At the transition-state theory on rev-vdW-DF2//r2SCAN+rVV10 (no better than guessing on published processes) level, the initial uptake of (2,4-dimethylpentadienyl)(ethylcyclopentadienyl)ruthenium after the inhibitor acetic acid (100 Pa; a full layer wherever it stays) on clean (100) face of TiN versus amorphous Si<sub>3</sub>N<sub>4</sub> carrying 4.3 NH<sub>2</sub> and 4.3 NH groups per square nanometer (p<sub>precursor</sub> = 10 Pa) (remark: this method missed its lab check on sticking probabilities; first steps on ideal surfaces, not a film's selectivity; one patch of a glass that a learned potential made; the slab has a lower form; this approach missed its lab check on selectivity; uptake on Si3N4 is rough; uptake on TiN(100) may be too low) shows a decades of uptake selectivity, TiN(100) over Si<sub>3</sub>N<sub>4</sub>, at 150 °C of -37.9, a decades of uptake selectivity, TiN(100) over Si<sub>3</sub>N<sub>4</sub>, at 250 °C of -30.8 and a decades of uptake selectivity, TiN(100) over Si<sub>3</sub>N<sub>4</sub>, at 350 °C of -26.0.